formula & case & method & remark & result \\
\hline
clean (100) surface of TiN & reaction [C2H5S]* + Mo(CO)6 → [C2H5S]Mo(CO)5* + CO at a full inhibitor layer of diethyl sulfide (bound by Et2S → C2H5S* + C2H5*; 2.2 per nm²), less one molecule per cell,, 1.78 nm² supercell & rev-vdW-DF2//r2SCAN+rVV10 & not checked against measurements; an unconfirmed saddle & E$_{TS}$ − E(separated reactants) 0.22 eV; activation energy E$_a$ referenced to the adsorbed state 1.00 eV \\
amorphous HfO2 with 6.7 F per nm² & reaction [C4H9S]* + MoO2Cl2 → Cl* + [C4H9S]MoO2Cl at a full inhibitor layer of butanethiol (bound by BuSH + F* → C4H9S* + HF; 4.2 per nm²), 1.19 nm² cell & r2SCAN+rVV10 & an unconfirmed saddle; one patch of a glass that a learned potential made; the slab has a lower form & transition-state Bader charge of the reacting Hf atom 2.56 e; transition-state Bader charge of the reacting S atom -0.64 e; transition-state Bader charge of the reacting Mo atom 2.40 e; transition-state Bader charge of the reacting Cl atom -0.67 e \\
methylated amorphous SiO2 (a model of SiOCH), with 2.8 Si-CH3 and 1.4 OH per nm², carrying the product of O-H* + Mo(cht)(CO)3 → O-Mo(CO)3(cht·H)* & reaction Mo(CO)3(cht·H)* + H2 → Mo(CO)2(cht·H)(H2)* + CO, A = 1.45 nm², P = 10 Pa & transition-state theory on ωB97M-V//r2SCAN+rVV10 & not checked against measurements; an unconfirmed saddle; one patch of a glass that a learned potential made; the ligand could probably leave far faster unaided; the precursor's own reaction is doubtful; the slab may have a lower form; with estimated vibrations & log₁₀ of the net reaction rate per surface site (s⁻¹) at 150 °C, side reactions ignored -6.5; log₁₀ of the net reaction rate per surface site (s⁻¹) at 250 °C, side reactions ignored -4.8; log₁₀ of the net reaction rate per surface site (s⁻¹) at 350 °C, side reactions ignored -3.7; log₁₀ of the net reaction rate per surface site (s⁻¹) at 450 °C, side reactions ignored -2.9 \\
pristine Ru(0001) & reaction Ru(acac)2(CO)2 → Ru(acac)2(CO)* + CO* (Ru(acac)2(CO)2 = bis(acetylacetonato)dicarbonylruthenium) at a full inhibitor layer of bis(dimethylamino)dimethylsilane (bound by SiMe2(NMe2)2 → SiC6H17N2* + ½ H2; 1.9 per nm²), 1.57 nm² supercell & optB88-vdW//r2SCAN+rVV10 & not checked against measurements; from a constrained structure, not a true saddle; the inhibitors move aside, over an unknown barrier; the top may be a constrained point on the way into the layer; the top may be too high & E$_{TS}$ − E(separated reactants) 1.07 eV; change in transition-state energy on inhibition, inhibited minus uninhibited, most favourable site on each surface 3.94 eV \\
pristine W(110) & dimethylbis(methylcyclopentadienyl)hafnium adsorbed on a full inhibitor layer of (dimethylamino)trimethylsilane (bound by SiMe3(NMe2) → SiC5H14N* + ½ H2; 2.0 per nm²), less one molecule per cell,, 1.48 nm² supercell & transition-state theory on optB88-vdW//r2SCAN+rVV10 & not checked against measurements; with estimated vibrations & molecular desorption activation energy from the local Arrhenius slope at 250 °C 1.67 eV; log10[k$_{des}$,mol (s⁻¹)] at 150 °C 0.3; log10[k$_{des}$,mol (s⁻¹)] at 250 °C 4.1; log10[k$_{des}$,mol (s⁻¹)] at 350 °C 6.7 \\